* CH3-terminated amorphous SiO2 (4.1 Si-CH3 nm⁻²), C atom (in a molecule with no bond to the surface; bonded to H and 2 C) of intact adsorbed hexafluoroacetylacetone (enol), coverage 0.69 per nm²: r²SCAN+rVV10 (remark: one small patch, and a learned potential made the glass; at best metastable, as a reacted form is lower) d_C-H 1.08 Å, min. C-C bond distance 1.36 Å, length of the longest carbon–carbon bond 1.43 Å, height z (z = 0 at the top heavy atom of the adsorbate-free surface) -0.5 Å